Formula, System, Method, Remark, N-N bond length [Å], "Highest harmonic wavenumber of the defect's atoms, with the host held [cm-1]", Mean Bader charge of that N [e]
(N₂)_i in low-density a-InGaZnO₄ (ρ = 5.24 g cm⁻³), "charge: 0, species: N₂ molecule, metal–N bonds: none", r2SCAN, a learned potential made the glass, 1.094, 2401, -0.03